Computed values

C diffusion in the Σ9 symmetric tilt grain boundary of fcc Cu with (114) boundary plane and [1-10] tilt axis / r²SCAN (remark: this method missed its lab check) / activation energy Q for diffusion parallel to [1-10], incl. any defect formation: 0.77 eV / activation energy Q for diffusion parallel to [22-1], incl. any defect formation: 1.41 eV / activation energy difference relative to bulk diffusion, along the easiest direction: -0.39 eV / Q_gb,min − Q_bulk + E_seg: -0.93 eV